Calculated properties

Formula	Symmetry	System	Functional	Remark	me* [m₀]	experimental value
rhombohedral ordered AlP0.5As0.5	R3m	at p = 8 GPa	PBE	-	0.31	-
rhombohedral ordered Mg0.5Zn0.5O	R-3m	+2% biaxial strain parallel to (0001), zero out-of-plane strain	mBJ	-	0.38	-
monoclinic TiSi2O6	C2	uniaxially strained by -0.8% along [010]	PBEsol	doubtful	6.22	-
trigonal Se	P3121	-	PBEsol	-	0.08	-
β-quartz SiO2	-	uniaxially strained by -0.5% along [0001]	PBE	-	0.52	SiO2 (amorphous): electron mass 0.5 m_e (film, tunnelling effective mass, thermally grown thin oxide, Fowler-Nordheim tunnelling)
AlInN2	P-4m2	on the lattice of AlGaN2	PW91	-	0.22	-
spinel Ga2MnO4	-	-	r2SCAN	-	0.28	-
tetragonal ordered Ba0.5Sr0.5TiO3	P4/mmm	-	PBEsol	-	0.54	-
tetragonal SnZrHf2S8	I-42m	-	r2SCAN	-	0.60	-
tetragonal Sn2LaKO6	P4/mmm	-	PBEsol	-	0.17	-
24R-SiC	R3m	+3.6% shear strain between [0001] and [1-100]	LDA	-	0.46	unstrained SiC (α, wurtzite, P63mc): electron mass 0.6 m_e
rhombohedral ordered Hg0.5Zn0.5SnO3	R3	(0001)-plane biaxial strain: -1.2%	optB88-vdW	-	0.13	-